First-principles data

cubic PdSe₂, (001)-oriented surface, 12.5 Å thick layer by DFT (PBE) -> surface energy 0.21 J/m2
monoclinic SiO₂ in Cc, no. 9, (010)-oriented surface, 8.7 Å thick layer by HSE06@PBE -> computed band gap 3.66 eV [expt.: bulk SiO2 (phase not stated): band gap = 9.0 eV (300 K)]
BiSbTe2 in P3m1, As substituting for Sb (site 1 of 3), 1 in 9 by PBE+D3(BJ) -> computed gap between filled and empty levels 0.118 eV
alpha-SnS in Pnma, sheet, 2 layers by DFT (LDA) -> electron affinity 3.68 eV [expt.: SnS (Pnma): electron affinity = 3.65 eV (single crystal, 300 K, XPS and IPES)]
WC-type VN in P-6m2, no. 187, carbon at the nitrogen position, 5.56% C doping by DFT (PBE) (remark: doubtful) -> density of states within about 0.4 eV of the Fermi level 0.271 states/eV per atom
PtNiSi2 in Pmn21, (100) surface, 5.2 Å film by DFT (PBEsol) (remark: doubtful: it includes the strain energy of another functional's geometry) -> surface energy 2.04 J/m2
rhombohedral Mg₈As₄BrCl₃ in R-3m, no. 166 by DFT (PBE) (remark: doubtful) -> hole mass (harmonic mean over directions) 0.258 m_e
CaMnSn in P4/nmm, (100) surface, 11.1 Å film by DFT (r2SCAN) (remark: not the ground state) -> density of states within about 0.2 eV of the Fermi level 0.643 states/eV per atom, spin polarisation near the Fermi level -19.80 %, largest spin moment on one atom 3.992 μB
HfZr in P-6m2, (11-20) surface, 6.3 Å film by DFT (PBEsol) (remark: doubtful) -> density of states within about 0.2 eV of the Fermi level 1.103 states/eV per atom
orthorhombic Pt₂GeSi in Pmn2₁, no. 31, (100)-oriented surface, 7.3 Å thick layer by DFT (PBE) -> mean distance to the nearest neighbour 2.427 Å, distance between the film's outermost nuclei 5.857 Å, shortest distance between two atoms 2.365 Å
trigonal NbMoSe₃Te in P3m1, no. 156 by r²SCAN+rVV10 (remark: doubtful: the average over energy may be far from the value at the Fermi level itself, and can even change the other way) -> density of states within about 0.4 eV of the Fermi level 0.415 states/eV per atom
rhombohedral Al₅P₄As in R3m, no. 160, neutral vacant aluminum site (site 3 of 5), simulation box of 30 atoms by PBEsol+D3 (remark: doubtful: the moment doesn't fit the electron count, so bands are partly filled on this k-mesh) -> net spin moment of the cell 1.667 μB, largest spin moment on one atom 0.167 μB